[r²SCAN] Mg8CuGa2 in C2/m: Cu 3d partial density of states at the Fermi level per eV per Cu atom = 0.043, Ga 4s partial density of states at the Fermi level per eV per Ga atom = 0.050, Ga 4p partial density of states at the Fermi level per eV per Ga atom = 0.57
[r²SCAN] Ti4Ni2Ga5 in P2/m: Ti 3d partial density of states at the Fermi level per eV per Ti atom = 0.67, Ni 3d partial density of states at the Fermi level per eV per Ni atom = 0.41, Ga 4s partial density of states at the Fermi level per eV per Ga atom = 0.022, Ga 4p partial density of states at the Fermi level per eV per Ga atom = 0.16
[r²SCAN] Ti4NiAl11 in P4mm: Ti 3d partial density of states at the Fermi level per eV per Ti atom = 0.77, Ni 3d partial density of states at the Fermi level per eV per Ni atom = 0.42, Al 3p partial density of states at the Fermi level per eV per Al atom = 0.10
[r²SCAN] BaIr3Si7 in R-3c: Ba 5d partial density of states at the Fermi level per eV per Ba atom = 0.22, Ir 5d partial density of states at the Fermi level per eV per Ir atom = 0.27, Si 3p partial density of states at the Fermi level per eV per Si atom = 0.22